DFT results

Formula, Space group, Case, Functional, Remark, Result
Ga3InS2Se2, "P3m1, #156", "Pb_{In}, 1 out of 4", DFT-LDA, -, calculated gap between filled and empty levels 0.000 eV
shandite Ni3Pb2S2, -, "(0001) biaxial strain, ε_∥ = -1.5%", GGA-PBE, -, calculated gap between filled and empty levels 0.000 eV
AlAs, Pa-3, "neutral As-on-Al antisite, 32-atom cell", r²SCAN, -, calculated gap between filled and empty levels 0.758 eV
As2Ga3Sb, "P3m1, #156", "Sb_{As}^× (site 2 of 4), cell size N_atoms = 36", HSE03, -, calculated gap between filled and empty levels 0.000 eV
rutile TiO2, P42/mnm, "Bi substituting for Ti, 1 in 8", GGA-PBEsol, -, calculated gap between filled and empty levels 0.000 eV
zinc blende GaSb, -, -, PBE+D3(BJ), -, calculated gap between filled and empty levels 0.085 eV
As3Ga2In2P, "Fmm2, #42", "Ga_{In}^×, biaxially strained by -1% in the (010) plane (tetragonal {100}), cell of 32 atoms", PBE+D3(BJ), -, calculated gap between filled and empty levels 0.017 eV
BaAuAs, P63/mmc, -, DFT-LDA, -, calculated gap between filled and empty levels 0.000 eV
tetragonal S2Si, -, "As_{S}, As doping level: 25%", DFT-LDA, doubtful, calculated gap between filled and empty levels 0.000 eV
β-N4Sn3, "P6_3/m, #176", "C_{N} (site 2 of 2), 1 out of 16", GGA-PBE, -, calculated gap between filled and empty levels 0.000 eV
S3Te5W4, "Cm, #8", "Sb_{Te} (site 2 of 5), Sb doping level: 10%", rev-vdW-DF2, -, calculated gap between filled and empty levels 0.000 eV
graphite (C), "P6_3/mmc, #194", "P_{C} (site 1 of 2), 1 out of 36", HSE, -, calculated gap between filled and empty levels 0.000 eV
ordered K₀.₅Rb₀.₅Au, Fm-3m, "neutral Rb-on-K antisite defect, 32 atoms/cell", GGA-PBE, -, calculated gap between filled and empty levels 0.141 eV
Ga3Al3AsSb5, P1, "neutral Al vacancy (site 3 of 3), 24-atom cell", PBE+D3(BJ), -, calculated gap between filled and empty levels 0.000 eV
In2GaN3, P3m1, "neutral In vacancy (site 3 of 4), 36-atom cell", HSE, -, calculated gap between filled and empty levels 0.423 eV; largest spin moment on one atom 0.550 μB
Sb4Se3Te3, "C2/m, #12", "Cl_{Se} (3-fold site), Cl doping level: 16.7%", revPBE+D3(BJ), -, calculated gap between filled and empty levels 0.000 eV
Hf3Se5Te3Zr, "Pm, #6", -, PBE+D3(BJ), -, calculated gap between filled and empty levels 0.000 eV
B2NP, "Cm, no. 8", "boron-site zinc (site 4 of 6), 5.56% Zn-doped", GGA-PBE, -, calculated gap between filled and empty levels 0.000 eV
NbO6Pb2Sc, "Amm2, #38", "N_{O} (next to 2 Sc), N doping level: 8.33%", r2SCAN0, -, calculated gap between filled and empty levels 2.006 eV; net spin moment of the cell 1 μB; largest spin moment on one atom 0.535 μB
AgCd2CCl, Pm, "neutral Cd vacancy, 30-atom cell", HSE06@PBE, -, calculated gap between filled and empty levels 0.873 eV
Ga4STe3, "P3m1, #156", "Pb_{Ga} (site 1 of 4), 1-in-16 doping, with -2% equibiaxial strain parallel to (0001)", DFT-LDA, -, calculated gap between filled and empty levels 0.000 eV
Ga3InSb4, "Amm2, #38", "Sn_{Sb} (next to 2 Ga and 2 In), Sn doping level: 12.5%", r²SCAN, -, calculated gap between filled and empty levels 0.000 eV
BiBr3, "P-31m, #162", "Te_{Br}, Te doping level: 8.33%", PBE0@PBE, -, calculated gap between filled and empty levels 2.034 eV; net spin moment of the cell 1 μB; largest spin moment on one atom 0.358 μB
Li8TiO6, P63cm, "neutral F interstitial, 30-atom cell", PBE0, -, calculated gap between filled and empty levels 4.005 eV; net spin moment of the cell 1 μB; largest spin moment on one atom 0.488 μB
BiBrInP, -, "S_{Br} in a sheet, 11.1% S-doped, at an in-plane biaxial strain of +2%", GGA-PBEsol, -, calculated gap between filled and empty levels 0.000 eV
AlGa2Sb3, "Cm, #8", "V_{Sb}^× (next to 1 Al and 3 Ga), cell size N_atoms = 30", r²SCAN, -, calculated gap between filled and empty levels 0.000 eV
Mg5Se2Te3, C2/m, "neutral Mg vacancy (site 3 of 3), 40-atom cell", PBE0, -, calculated gap between filled and empty levels 0.947 eV; largest spin moment on one atom 0.166 μB
GeSi, "P3m1, #156", "In_{Si} (site 4 of 6), 1 out of 18", RPBE, -, calculated gap between filled and empty levels 0.000 eV
Ba2Ge, "Pnma, #62", "Sr_{Ba} (4-fold site), Sr doping level: 6.25%", r²SCAN, -, calculated gap between filled and empty levels 0.164 eV
MoS2Te2W, "P-6m2, #187", "P_{Te}, 1 out of 8", rev-vdW-DF2, -, calculated gap between filled and empty levels 0.000 eV
Li2MgSi, P-43m, "Zn substituting for Li (site 1 of 3), 1 in 16", WC, -, calculated gap between filled and empty levels 0.000 eV
SSn3Te2, "P-3m1, #164", "I_{Te}, 1 out of 8", GGA-PBE, -, calculated gap between filled and empty levels 0.000 eV